Computed values

Compound & Space group & System & Method & Remark & E$_b$ of the most loosely bound Li atom [eV] & Voltage to remove the most loosely bound lithium atom [V] \\
\hline
orthorhombic Li$_2$MgFeO$_4$ & No. 20 & element: Li & r2SCAN+U & may include the filling of a band & 4.50 & 4.50 \\
antifluorite Li$_2$Se & - & element: Li & DFT (r2SCAN) & may include the filling of a band & 3.38 & 3.38 \\